Computed values

When monoclinic silver orthovanadate (C2/c, #15) (temperature: 900, carriers: electrons, doping: 19) is calculated with DFT-r2SCAN, the electron drift mobility along the second-best axis at T = 900 K from AMSET is 2 cm² V⁻¹ s⁻¹, the polar optical phonon (POP) fraction of intrinsic electron scattering at 900 K is 93 %, the Fröhlich scattering rate for electrons in the pristine material at 900 K is 587.6 per ps, the electron mobility at n = 10¹⁹ cm⁻³ and 900 K (AMSET) is 2 cm² V⁻¹ s⁻¹, the n-type electrical conductivity from AMSET at a carrier density of 10¹⁹ cm⁻³ and T = 900 K is 3 S/cm and the AMSET power factor at 900 K and optimal electron doping along the most favourable axis is 7.6 μW/(cm K²).

When orthorhombic GaLa$_3$O$_6$ (Cmc2$_1$, #36) (temperature: 900, carriers: electrons, doping: 19) is calculated with DFT-r2SCAN, the electron drift mobility along the second-best axis at T = 900 K from AMSET is 2 cm² V⁻¹ s⁻¹, the polar optical phonon (POP) fraction of intrinsic electron scattering at 900 K is 100 %, the Fröhlich scattering rate for electrons in the pristine material at 900 K is 795.3 per ps, the electron mobility at n = 10¹⁹ cm⁻³ and 900 K (AMSET) is 2 cm² V⁻¹ s⁻¹, the n-type electrical conductivity from AMSET at a carrier density of 10¹⁹ cm⁻³ and T = 900 K is 3 S/cm and the AMSET power factor at 900 K and optimal electron doping along the most favourable axis is 1.0 μW/(cm K²).

We ran DFT-r2SCAN on hexagonal ordered GaSe$_{0.75}$S$_{0.25}$ (P6$_3$mc, #186) (temperature: 900, carriers: electrons, doping: 19) and found that its electron drift mobility along the second-best axis at T = 900 K from AMSET is 27 cm² V⁻¹ s⁻¹, its polar optical phonon (POP) fraction of intrinsic electron scattering at 900 K is 85 %, its Fröhlich scattering rate for electrons in the pristine material at 900 K is 131.4 per ps, its electron mobility at n = 10¹⁹ cm⁻³ and 900 K (AMSET) is 18 cm² V⁻¹ s⁻¹, its n-type electrical conductivity from AMSET at a carrier density of 10¹⁹ cm⁻³ and T = 900 K is 29 S/cm and its AMSET power factor at 900 K and optimal electron doping along the most favourable axis is 43.2 μW/(cm K²).

We ran r2SCAN+U on scheelite strontium tungstate (I4$_1$/a, #88) (temperature: 900, carriers: electrons, doping: 19) and found that its electron drift mobility along the second-best axis at T = 900 K from AMSET is 0.0 cm² V⁻¹ s⁻¹, its polar optical phonon (POP) fraction of intrinsic electron scattering at 900 K is 98 %, its Fröhlich scattering rate for electrons in the pristine material at 900 K is 1307.2 per ps, its electron mobility at n = 10¹⁹ cm⁻³ and 900 K (AMSET) is 0.0 cm² V⁻¹ s⁻¹, its n-type electrical conductivity from AMSET at a carrier density of 10¹⁹ cm⁻³ and T = 900 K is 0.00 S/cm and its AMSET power factor at 900 K and optimal electron doping along the most favourable axis is 1.4 μW/(cm K²).